Calculated properties

- N vacancy with added F near the interface of pseudomorphic Al0.25Ga0.75N on GaN(0001), 1.6 Å into the GaN from interface 1, the Ga face, (0001), of GaN against Al0.25Ga0.75N: r²SCAN (remark: one site in one model; not checked against measurements) binding energy (positive if bound) relative to interstitial F 5.1 Å into the GaN (Fermi level at the VBM of GaN) 5.74 eV, binding energy (positive if bound) relative to interstitial F 5.1 Å into the GaN (Fermi level at mid-gap of GaN) 4.36 eV, binding energy (positive if bound) relative to interstitial F 5.1 Å into the GaN (Fermi level at the CBM of GaN) 2.55 eV